First-principles data

| Crystal | Method | C33 [GPa] | C44 [GPa] | C66 [GPa] |
|---|---|---|---|---|
| natalyite (NaVSi2O6) | r2SCAN+U | 289 | 69.4 | 99.4 |